Simulation summary

With HSE, we obtain for Cs$_2$O [P2$_1$/c] a theoretical E$_{gap}$ of 2.32 eV. As measured, Cs2O (R-3m) has a band gap of 2.0 eV.

Calculations on CrNiAs [P$\bar{6}$2m] with GGA-PBE yield an E$_{form}$ of -0.20 eV/atom.

Calculations on AgTe2I [P21/c] with r2SCAN+D3 yield a magnetic moment per atom of 0.00 μB/atom.

With r²SCAN, we obtain for MnRhSb [F-43m] a shear modulus of 36 GPa and an elastic modulus of 100 GPa.

Calculations on IrVO4 [P-421m] with r²SCAN yield a mass density of 8.35 g/cm^3, a cohesive energy of 5.64 eV/atom and a DOS at E$_F$ of 0.136 per eV per atom.

With r²SCAN, we obtain for CuTaF$_8$ [C2/m] an E$_{form}$ of -2.62 eV/atom.

With HSE, we obtain for BaPdAs$_2$ [Cmcm] a theoretical E$_{gap}$ of 0.57 eV.

With r2SCAN+rVV10, we obtain for FeCoPt2 [Pmmn] an E$_{form}$ of -0.27 eV/atom.

Calculations on La$_2$CdSe$_4$ [I$\bar{4}$2d] with HSE06+D3 yield a theoretical E$_{gap}$ of 2.05 eV.

With HSE, we obtain for melilite-type Na$_2$LiBe$_2$F$_7$ a magnetic moment per atom of 0.00 μB/atom.

Calculations on PrIrGe [Pnma] with GGA-PBE yield an E$_{form}$ of -0.77 eV/atom.

Calculations on RbNb$_3$O$_2$N$_4$ [Cmcm] with r2SCAN+rVV10 yield a magnetic moment per atom of 0.00 μB/atom.

With PBE+U, we obtain for FeCrO$_3$ [R$\bar{3}$] a magnetic moment per atom of 0.40 μB/atom.

Calculations on Cs2HBr [R-3m] with r²SCAN yield a mass density of 3.53 g/cm^3, an E$_{hull}$ (compound itself excluded from the hull) of 20 meV per atom and a cohesive energy of 2.38 eV/atom.

Calculations on ThMgAl [Imma] with r²SCAN yield a volume of 23.6 Å3/atom.

Calculations on NaBeH$_3$ [Pm$\bar{3}$m] with r²SCAN yield a magnetic moment per atom of 0.00 μB/atom.

With r²SCAN, we obtain for FeRuO$_3$F$_2$ [C2] an E$_{form}$ of -1.64 eV/atom.

With r²SCAN, we obtain for SrO$_2$ [P6$_3$/mmc] a mass density of 3.99 g/cm^3 and a cohesive energy of 4.50 eV/atom. Experiment gives SrO2 (tetragonal, I4/mmm) a density of 4.71 g/cm³ (X-ray density).

With r²SCAN, we obtain for SrCaTiO$_4$ [Aem2] a mass density of 4.37 g/cm^3, an E$_{hull}$ (compound itself excluded from the hull) of 49 meV per atom and a cohesive energy of 6.18 eV/atom.

Calculations on MgS$_2$ [Pa$\bar{3}$] with the Wannier-Mott model (on r2SCAN's masses and permittivity) yield an E$_b$ (Wannier-Mott) of 0.290 eV and a Wannier exciton Bohr radius a$_X$ of 4.8 Å.

With r2SCAN linear response, we obtain for Na$_2$FeIO$_6$ [P2$_1$/c] (transition: Néel) a linear-response Curie–Weiss temperature Θ$_{CW}$ of -320 K.

Calculations on Fe$_{10}$N$_9$ [P$\bar{4}$m2] with r²SCAN yield a largest atomic magnetic moment of 3.14 μ_B, a saturation magnetization of 0.00 T, a magnitude of the spin polarization at the Fermi level of 0.0 % and an E(lowest non-FM order) − E(FM) of -175 meV per magnetic atom.

With r²SCAN, we obtain for CsNi2As2 [C2/c] an E$_{form}$ of -0.47 eV/atom.

With r²SCAN, we obtain for LuNi$_4$Bi [F$\bar{4}$3m] a mass density of 11.71 g/cm^3, an E$_{hull}$ (compound itself excluded from the hull) of 143 meV per atom, a cohesive energy of 4.41 eV/atom and a DOS at E$_F$ of 1.11 per eV per atom.